We ran r²SCAN on tetragonal Ag3CrO4Cl [No. 129] and found that its average Ag Bader charge is 0.74 e, its average Cr Bader charge is 2.16 e, its average Cl Bader charge is -0.58 e and its average O Bader charge is -0.95 e.

We ran r2SCAN+rVV10 on PuAuBi2 [P4/nmm] and found that its average Pu Bader charge is 1.33 e, its average Au Bader charge is -0.71 e and its average Bi Bader charge is -0.31 e.

We ran r2SCAN+rVV10 on triclinic C11H8BrN3O [No. 2] and found that its average C Bader charge is 0.37 e, its average H Bader charge is 0.14 e, its average O Bader charge is -1.22 e, its average N Bader charge is -1.30 e and its average Br Bader charge is -0.07 e.

We ran r²SCAN on trigonal Ba3LaTa2O9 [No. 164] and found that its average Ba Bader charge is 1.57 e, its average La Bader charge is 2.03 e, its average Ta Bader charge is 2.83 e and its average O Bader charge is -1.38 e.

We ran r²SCAN on hexagonal La(BF4)3 [No. 176] and found that its average La Bader charge is 2.50 e, its average B Bader charge is 2.52 e and its average F Bader charge is -0.84 e.

We ran r2SCAN+rVV10 on monoclinic AuSnSe4 [No. 12] and found that its average Au Bader charge is 0.14 e, its average Sn Bader charge is 1.31 e and its average Se Bader charge is -0.36 e.

We ran r²SCAN on tetragonal Pt2Ga2Bi [No. 139] and found that its average Pt Bader charge is -1.05 e, its average Ga Bader charge is 0.75 e and its average Bi Bader charge is 0.60 e.

We ran r²SCAN on Ag5Se [Cmmm] and found that its average Ag Bader charge is 0.12 e and its average Se Bader charge is -0.58 e.

When monoclinic Cu2GaSe2S [No. 9] is calculated with r²SCAN, the average Cu Bader charge is 0.53 e, the average Ga Bader charge is 1.11 e, the average Se Bader charge is -0.67 e and the average S Bader charge is -0.82 e.

We ran r²SCAN on orthorhombic La2Ni4Al5 [No. 69] and found that its average La Bader charge is 1.41 e, its average Ni Bader charge is -1.96 e and its average Al Bader charge is 1.00 e.

When C32H26N2 [P-1] is calculated with r2SCAN+rVV10, the average C Bader charge is 0.00 e, the average H Bader charge is 0.06 e and the average N Bader charge is -0.81 e.

When monoclinic Ra2GeTe2Se2 [No. 11] is calculated with r2SCAN+rVV10, the average Ra Bader charge is 1.49 e, the average Ge Bader charge is 0.72 e, the average Te Bader charge is -0.86 e and the average Se Bader charge is -0.99 e.

When cubic WCrFeAl [No. 216] is calculated with r²SCAN, the average W Bader charge is -0.43 e, the average Cr Bader charge is -0.14 e, the average Fe Bader charge is -0.92 e and the average Al Bader charge is 1.49 e.

When Mn2GeTe2F2 [P-4m2] is calculated with r²SCAN, the average Mn Bader charge is 1.36 e, the average Ge Bader charge is 0.41 e, the average Te Bader charge is -0.71 e and the average F Bader charge is -0.86 e.

We ran r²SCAN on orthorhombic Li7CuSi2 [No. 62] and found that its average Li Bader charge is 0.84 e, its average Cu Bader charge is -1.07 e and its average Si Bader charge is -2.42 e.

When monoclinic BaZn3Ga2 [No. 12] is calculated with r²SCAN, the average Ba Bader charge is 1.14 e, the average Zn Bader charge is -0.07 e and the average Ga Bader charge is -0.47 e.

We ran r²SCAN on trigonal KHgAlF6 [No. 163] and found that its average K Bader charge is 0.92 e, its average Hg Bader charge is 1.35 e, its average Al Bader charge is 2.63 e and its average F Bader charge is -0.82 e.

When C13H12CuN2O8 [P-1] is calculated with r2SCAN+rVV10, the average N Bader charge is -1.34 e, the average H Bader charge is 0.34 e, the average Cu Bader charge is 1.18 e, the average C Bader charge is 0.56 e and the average O Bader charge is -1.24 e.

When hexagonal CaGaSi [No. 194] is calculated with r²SCAN, the average Ca Bader charge is 1.37 e, the average Ga Bader charge is -0.48 e and the average Si Bader charge is -0.89 e.

We ran r²SCAN on tetragonal Ca2RuPt3Ge4 [No. 115] and found that its average Ca Bader charge is 1.45 e, its average Ru Bader charge is -0.39 e, its average Pt Bader charge is -1.21 e and its average Ge Bader charge is 0.28 e.

We ran r²SCAN on tetragonal LaAu3Al4 [No. 123] and found that its average La Bader charge is 1.65 e, its average Au Bader charge is -2.87 e and its average Al Bader charge is 1.74 e.

When monoclinic SrPd4As6 [No. 15] is calculated with r²SCAN, the average Sr Bader charge is 1.48 e, the average Pd Bader charge is -0.28 e and the average As Bader charge is -0.06 e.

When Hf3NbV8 [R3m] is calculated with r²SCAN, the average Hf Bader charge is 0.98 e, the average Nb Bader charge is 0.17 e and the average V Bader charge is -0.39 e.

We ran r2SCAN+U on cubic Ba2ZnNpO6 [No. 225] and found that its average Ba Bader charge is 1.60 e, its average Zn Bader charge is 1.39 e, its average Np Bader charge is 2.72 e and its average O Bader charge is -1.22 e.

When monoclinic C8H4N8 [No. 4] is calculated with r2SCAN+rVV10, the average C Bader charge is 0.26 e, the average H Bader charge is 0.10 e and the average N Bader charge is -0.31 e.

When monoclinic NbTeSe4 [No. 15] is calculated with r2SCAN+rVV10, the average Nb Bader charge is 1.62 e, the average Te Bader charge is 0.09 e and the average Se Bader charge is -0.43 e.

When trigonal SrFeIO6 [No. 149] is calculated with r²SCAN, the average Sr Bader charge is 1.72 e, the average Fe Bader charge is 1.88 e, the average I Bader charge is 3.64 e and the average O Bader charge is -1.21 e.

We ran r2SCAN+U on monoclinic PuV3O9 [No. 15] and found that its average Pu Bader charge is 2.34 e, its average V Bader charge is 2.31 e and its average O Bader charge is -1.03 e.

When monoclinic Ni2InSeS2 [No. 9] is calculated with r²SCAN, the average Ni Bader charge is 0.59 e, the average In Bader charge is 1.22 e, the average Se Bader charge is -0.65 e and the average S Bader charge is -0.88 e.

When orthorhombic La2CoPtGe4 [No. 38] is calculated with r²SCAN, the average La Bader charge is 1.56 e, the average Co Bader charge is -0.35 e, the average Pt Bader charge is -1.27 e and the average Ge Bader charge is -0.37 e.

When ScZrCoRu [P4mm] is calculated with r²SCAN, the average Sc Bader charge is 1.50 e, the average Zr Bader charge is 1.44 e, the average Co Bader charge is -1.30 e and the average Ru Bader charge is -1.65 e.

When monoclinic Ca5YS6 [No. 12] is calculated with r²SCAN, the average Ca Bader charge is 1.48 e, the average Y Bader charge is 1.93 e and the average S Bader charge is -1.55 e.